[LDA] Pb₂SnSe₃ (space group #10), substitutional S on the Se site (S_Se) (site 3 of 4), 1 out of 12 (remark: doubtful: it includes the strain energy of another functional's geometry): substitution energy = -0.14 eV
[MACE-MPA-0 (machine-learned potential)] Fe₂Ga₃ (space group #164): energy of formation = -0.14 eV per atom
[optPBE-vdW] Sc₄Pd₃In (space group #166), neutral antisite Pd on the In sublattice (Pd_In), calculated in a cell of 32 atoms: density of states within about 0.4 eV of the Fermi level = 0.766 states/eV per atom
[r2SCAN] MgPtPd₄ (space group #65), (100) slab, 5.9 Å thick film: mean distance to the nearest neighbour = 2.717 Å, distance between the film's outermost nuclei = 3.906 Å, shortest distance between two atoms = 2.692 Å
[r2SCAN] MgLa₂Au₃Ga₄ (space group #115), neutral native Mg interstitial (Mgᵢ), calculated in a cell of 30 atoms: density of states within about 0.4 eV of the Fermi level = 0.398 states/eV per atom
[vdW-DF-cx] Hf₃Zn₃N (space group #227), substitutional Co on the Zn site (Co_Zn) (12-fold site), 1 out of 12 (remark: doubtful: it includes the strain energy of another functional's geometry): substitution energy = -0.07 eV
[PBEsol] TbPdIn (space group #189): volume = 21.2 Å³ per atom
[HSE06] Ca2Ir2RuAu (space group C2/m): density of states within about 0.4 eV of the Fermi level = 0.559 states/eV per atom
[PBEsol] YSc3GeBiTe2 (space group Pm): density of states within about 0.4 eV of the Fermi level = 0.358 states/eV per atom, shear modulus (Hill average) = 39.75 GPa, Young's modulus (Hill average) = 99.79 GPa, highest zone-centre vibration of the computed cell = 243.8 cm⁻¹, energy of mixing from Sc4GeBiTe2 and Y4GeBiTe2 in the P2/m structure = 16.03 meV/atom, Poisson's ratio (Hill average) = 0.255
[vdW-DF-cx] CsRbAuCl (space group R3m), (11-20) surface, 12.0 Å film: electron affinity = 1.43 eV
[PET-OMat-S (machine-learned potential)] FeRh₅Ga₄ (space group #123): volume = 13.9 Å³ per atom
[HSE06] K₂OsBr₆ (space group #12), (001) slab, 17.8 Å thick film: mean distance to the nearest neighbour = 2.689 Å, distance between the film's outermost nuclei = 15.73 Å, shortest distance between two atoms = 2.443 Å